Simulation summary

Task: estimate the GGA-PBEsol result for the (110) surface of MgHf2Ir3 (space group P4/mmm) (6.7 Å film) (remark: doubtful).
Answer: density of states within about 0.2 eV of the Fermi energy 0.574 states/eV per atom

Task: estimate the PET-OMat-S (machine-learned potential) result for Mn2FePtNi6Pd2 (space group P1).
Answer: formation energy -0.13 eV per atom

Task: estimate the GGA-PBEsol result for SrMgAu2Ga2 (space group C2/m).
Answer: volume 21.1 A^3/atom

Task: estimate the HISS result for a (100)-oriented surface of MoGeSi (space group P4/nmm) (film 3.4 angstroms in thickness) (remark: doubtful: it includes the strain energy of another functional's geometry).
Answer: surface energy σ 2.24 J/m^2

Q: What does r2SCAN+rVV10 give for Sr2TeSe5 (space group Cmm2)?
A: The volume is 26.6 A^3/atom.

Q: What does AM05 give for a neutral Fe vacancy (next to 6 Fe and 8 Ti) in Ti4Fe5Al (space group P4/mmm) (40-atom cell, from the pure elements) (remark: doubtful: it includes the strain energy of another functional's geometry)?
A: The ΔE_f is 2.42 eV.

Q: What does GGA-PBEsol give for a (100)-oriented surface of Ti4TaN4 (space group I4/m) (film 13.3 angstroms in thickness)?
A: The surface energy σ is 2.55 J/m^2.

Task: estimate the MACE-MPA-0 (machine-learned potential) result for Hf5Zr3Pt2Cu2 (space group Cm).
Answer: Hill shear modulus 51.23 GPa, polycrystalline Young's modulus (Hill) 136.9 GPa, maximum zone-centre vibrational frequency of the computational cell 193.6 cm^-1, mixing enthalpy with respect to Cmmm Hf4PtCu and Cmmm Zr4PtCu 4.491 meV/atom, Poisson's ratio (Voigt–Reuss–Hill average) 0.336 and longitudinal sound velocity v_l (polycrystalline) 4.159 km s⁻¹

Task: estimate the TM result for the (110) surface of Cr3Ru (space group P4/mmm) (8.0 Å film) (remark: doubtful).
Answer: density of states within about 0.2 eV of the Fermi energy 1.086 states/eV per atom, electron spin polarization in an energy window around E_F 26.01 % and largest local spin magnetic moment μ_spin 2.927 μB

Task: estimate the GGA-PBEsol result for a (110)-oriented surface of Sc5Co4Cu (space group P4/mmm) (film 4.3 angstroms in thickness).
Answer: surface energy σ 1.57 J/m^2

Task: estimate the r2SCAN+rVV10 result for a (110)-oriented surface of TiAu2Al (space group P4/mmm) (film 8.6 angstroms in thickness).
Answer: net magnetic moment μ 0.34 μB/atom

Q: What does r²SCAN give for a (11-20)-oriented surface of CoPdNi2 (space group P-6m2) (film 6.4 angstroms in thickness)?
A: The E_vac − E_F is 4.47 eV.

Task: estimate the GGA-PBEsol result for a Ru-on-Ta substitution in M-yttrium tantalate (space group C2/c) (substituted fraction x = 1/4).
Answer: energy of substitution 7.97 eV

Q: What does r²SCAN give for a (100)-oriented surface of HfCoSi (space group I4/mmm) (film 3.7 angstroms in thickness)?
A: The E_vac − E_F is 4.51 eV.

Task: estimate the HSE result for Pt12SnPb3 (space group Im-3m).
Answer: calculated band gap 0.00 eV

Task: estimate the HISS result for a 2D slab of SrMgBiI (space group R-3m) (2-layer).
Answer: electron affinity χ 3.42 eV

Q: What does r²SCAN give for a neutral Cd interstitial in H8CdCuO4Cl4 (space group P-1) (36-atom cell, chemical potentials of the pure elements) (remark: doubtful: it includes the strain energy of another functional's geometry)?
A: The ΔE_f is -0.80 eV.

Q: What does HSEsol give for the (11-20) surface of K2CuIrH6 (space group P-3m1) (11.3 Å film)?
A: The calculated band gap is 2.78 eV.

Q: What does PET-OMAD-S (machine-learned potential) give for a Hf-on-Nb substitution (next to 1 C and 4 N) in AlNbCN (space group P3m1) (substituted fraction x = 1/12)?
A: The energy of substitution is -1.04 eV.

Task: estimate the r²SCAN result for Mg4TeS3O16 (space group P-43m).
Answer: volume 21.1 A^3/atom

Task: estimate the r²SCAN result for Pb substituting for Mg (next to 8 Pt and 4 Zn) in Mg3Pt4Zn (space group C2/m) (1 in 12).
Answer: cell parameter a 5.846 Å, b-axis lattice constant 5.844 Å, c-axis length 7.783 Å, ⟨d⟩ from the doped site to its 12 NNs 2.852 Å and lattice volume change on a per-atom basis 2.054 %

Task: estimate the DFT-LDA result for SrAuSi (space group P-6m2) (remark: doubtful).
Answer: density of states within about 0.4 eV of the Fermi energy 0.548 states/eV per atom

Task: estimate the HSE result for a neutral missing N atom (next to 4 Ga) in Ga3BN2P2 (space group P3m1) (supercell size: 32 atoms).
Answer: density of states within about 0.4 eV of the Fermi energy 0.082 states/eV per atom

Task: estimate the EAM (force field) result for Co4CuPt3Ni6 (space group P1).
Answer: transverse acoustic velocity v_T in polycrystalline form 2.240 km s⁻¹ and Debye temperature (elastic) 331.9 K

Q: What does HSE12 give for the (10-10) surface of Zn3SeTe2 (space group P63mc) (7.2 Å film)?
A: The calculated band gap is 2.71 eV.

Q: What does SevenNet-0 (machine-learned potential) give for a neutral missing K atom in K4Ta3BiO12 (space group Im-3m) (40-atom cell, chemical potentials of the pure elements)?
A: The ΔE_f is 3.81 eV.

Q: What does HSEsol give for a sheet of Pt3TiTeSe7 (space group Cm) (2 layers)?
A: The calculated E_g (direct) is 1.101 eV.

Q: What does HSE give for a (10-11)-oriented surface of Ag2CuAl2 (space group R-3m) (film 7.4 angstroms in thickness)?
A: The density of states within about 0.2 eV of the Fermi energy is 0.374 states/eV per atom.

Q: What does GGA-PBEsol give for neutral Pt on the Sb site in LiMgPtSb (space group F-43m) (supercell size: 32 atoms)?
A: The density of states within about 0.4 eV of the Fermi energy is 0.209 states/eV per atom.

Q: What does HSE give for a (110) film of Mg4AgIn5 (about 9 Å thick)?
A: The calculated band gap is 0.00 eV.

Task: estimate the DFT-LDA result for a (001)-oriented surface of LaNiGe2 (space group Pnma) (film 5.2 angstroms in thickness) (remark: doubtful).
Answer: density of states within about 0.2 eV of the Fermi energy 0.568 states/eV per atom

Task: estimate the r²SCAN result for a (11-20)-oriented surface of BeCdSSe (space group P3m1) (film 9.5 angstroms in thickness).
Answer: surface energy σ 0.02 J/m^2